cubic Laves phase MgZn2, neutral Zn-site vacancy, 24 atoms per supercell | GGA-PBE | average outward displacement of the defect's nearest neighbors: -0.096 angstrom | maximum host-atom displacement: 0.100 angstrom
4H-ZnS (No. 186), neutral S-site vacancy (site 2 of 2), 32-atom supercell at -1.5% (0001) epitaxial strain | GGA-PBEsol | average outward displacement of the defect's nearest neighbors: -0.228 angstrom | maximum host-atom displacement: 0.520 angstrom
ordered W0.5Mo0.5Te2 (No. 187), neutral Te-site vacancy (next to 3 W), 24 atoms per supercell | rVV10 | average outward displacement of the defect's nearest neighbors: -0.225 angstrom | maximum host-atom displacement: 0.275 angstrom
BaSrPt2Sb6 (No. 5), neutral Sb-site vacancy (site 2 of 3), 30 atoms per supercell | GGA-PBE | average outward displacement of the defect's nearest neighbors: -0.021 angstrom | maximum host-atom displacement: 0.328 angstrom
InGaPAs (C222), neutral In vacancy, under -2.4% of biaxial strain in the (110) plane (on the ordered crystal's own axes), 32-atom cell | GGA-PBE | average outward displacement of the defect's nearest neighbors: -0.363 angstrom | maximum host-atom displacement: 0.403 angstrom
MgZn4O5 (R3m), neutral O vacancy (site 2 of 5), 30-atom cell | GGA-PBE | average outward displacement of the defect's nearest neighbors: -0.184 angstrom | maximum host-atom displacement: 0.245 angstrom
NaBr (No. 166), neutral Br-site vacancy, 32-atom supercell at +1.5% (111) epitaxial strain | GGA-PBE | average outward displacement of the defect's nearest neighbors: 0.057 angstrom | maximum host-atom displacement: 0.057 angstrom
corundum-type Rh2O3, neutral O-site vacancy, 40 atoms per supercell | GGA-PBE | average outward displacement of the defect's nearest neighbors: -0.081 angstrom | maximum host-atom displacement: 0.112 angstrom
Hg4SnGeSe8 (No. 5), neutral Ge-on-Se antisite defect (site 1 of 4), 28 atoms per supercell | GGA-PBE | average outward displacement of the defect's nearest neighbors: -0.258 angstrom | maximum host-atom displacement: 1.373 angstrom
Se (P3121), neutral Se vacancy, 27-atom cell | GGA-PBEsol | average outward displacement of the defect's nearest neighbors: -0.081 angstrom | maximum host-atom displacement: 0.157 angstrom
V3Al (No. 223), neutral vanadium-site vacancy, 32 atoms per supercell | GGA-PBE | average outward displacement of the defect's nearest neighbors: 0.039 angstrom | maximum host-atom displacement: 0.145 angstrom
SnGe2 (No. 156), neutral Sn-site vacancy (site 2 of 2), 24 atoms per supercell | r²SCAN | average outward displacement of the defect's nearest neighbors: -0.754 angstrom | maximum host-atom displacement: 2.452 angstrom